Simulation summary

* t-ZrO2 (101) slab in vacuum (P42/nmc, 2 cation layers), indexed on a 3.6 × 3.6 × 5.2 Å cell, bare: r²SCAN+rVV10 (remark: not checked against measurements) ⟨M–O⟩ bond length of 3-coordinated surface O atoms 2.23 Å, mean net Bader charge of surface O coordinated to 3 metal atoms -1.35 e, ⟨M–O⟩ bond length of 4-coordinated surface O atoms 2.20 Å, mean net Bader charge of surface O coordinated to 4 metal atoms -1.32 e